[r²SCAN] Y2RuO5 (P63/mmc, no. 194): density = 5.58 g/cm3, energy above the convex hull of competing phases = 173 meV/atom, cohesive energy per atom = 6.33 eV atom⁻¹
[r²SCAN] VCo3Be2 (Cmmm, no. 65): shear modulus G = 127 GPa, tensile modulus = 314 GPa
[HSE06] Ca2ZrS4 (Pbam, no. 55): calculated minimum direct energy gap = 2.12 eV
[r²SCAN+rVV10] antifluorite Rb2Te (Fm-3m): bulk modulus B_0 = 13 GPa